Q: What does LDA+SOC give for a two-dimensional crystal of Se4SnTi (+1% in-plane biaxial strain) (remark: doubtful)?
A: The density of electronic states g(E) within roughly 0.2 eV on either side of the Fermi level is 0.222 states/eV per atom.

Q: What does DFT (r2SCAN) give for HfTi2 (C2/m) (+1.2% uniaxial strain along [001])?
A: The density of electronic states g(E) within roughly 0.2 eV on either side of the Fermi level is 0.922 states/eV per atom, the E(ε) − E(0) is 1.075 meV/atom and the uniaxial stress (tension positive) is 1.573 GPa.